Calculated properties

Task: estimate the r²SCAN result for Y2Ni3AuSn4 [P-4m2, no. 115].
Answer: reflectivity (450 nm) 45 %, reflectivity (550 nm) 47 %, reflectivity (633 nm) 45 % and reflectivity (650 nm) 46 %

Task: estimate the r²SCAN result for ZnTiSb2O6 [Pm, no. 6].
Answer: mean atoms-in-molecules (AIM) basin volume for Zn 10.0 Å3, mean atoms-in-molecules (AIM) basin volume for Ti 7.6 Å3, mean atoms-in-molecules (AIM) basin volume for Sb 19.3 Å3 and mean atoms-in-molecules (AIM) basin volume for O 13.9 Å3

Q: What does r²SCAN give for Cu3Zn13 [Amm2, no. 38]?
A: The reflectivity (450 nm) is 74 %, the reflectivity (550 nm) is 68 %, the reflectivity (633 nm) is 63 % and the reflectivity (650 nm) is 62 %.

Q: What does r²SCAN give for Sc3Pt2Ga9 [Immm, no. 71]?
A: The reflectivity (450 nm) is 56 %, the reflectivity (550 nm) is 56 %, the reflectivity (633 nm) is 58 % and the reflectivity (650 nm) is 58 %.

Q: What does r²SCAN give for Sc2C [P-31m]?
A: The D(EF) is 0.62 per eV per atom.

Task: estimate the r²SCAN+rVV10 shifted to the HSE06 gap result for LiBaBiSe3 [P2_1/m, no. 11].
Answer: n∞ 2.85, clamped-ion dielectric permittivity ε(∞) 8.11, n at 589 nm 3.28, birefringence Δn at long wavelengths 0.140, Δn(589 nm) 0.189 and direct-transition absorption onset at α = 1 × 10⁴ cm⁻¹ 2.34 eV

Task: estimate the r²SCAN result for CaAg4ZnGa2 [R-3m, no. 166].
Answer: bare conduction-electron plasma energy Ep 6.34 eV, unscreened plasma energy (minimum over polarisation directions) 5.01 eV, lowest plasmon frequency 11.14 eV, Q_LSP (−ε′/ε″) at 633 nm 0.97, total solar absorptance of an opaque surface 26 % and visible light transmittance of a 10 nm film 30 %

Q: What does r²SCAN give for Ba2Zn4GaSi3 [P-4m2, no. 115]?
A: The Ba 5d contribution to N(EF) in states per eV per Ba atom is 0.27, the Zn 3d contribution to N(EF) in states per eV per Zn atom is 0.013, the Ga 4s contribution to N(EF) in states per eV per Ga atom is 0.079, the Ga 4p contribution to N(EF) in states per eV per Ga atom is 0.41 and the Si 3p contribution to N(EF) in states per eV per Si atom is 0.37.